Calculated properties

crystal; symmetry; case; functional; remark; result
monoclinic BeAs2; C2/c; missing As atom (VAs), 4e (0, 0.07, 0.25); HSE06; further charges may be stable; "trap level E_t − E_v (+1/0) 0.40 eV; trap depth E_c − E_t (+1/0) 0.61 eV"
monoclinic SiSe2 (silicon diselenide); P21/c; Se self-interstitial (Se_i); r2SCAN+rVV10 with HSE06 band edges; further charges may be stable; "trap level E_t − E_v (+1/0) 0.51 eV; trap depth E_c − E_t (+1/0) 2.74 eV; trap level E_t − E_v (0/-2) 2.95 eV; trap depth E_c − E_t (0/-2) 0.29 eV"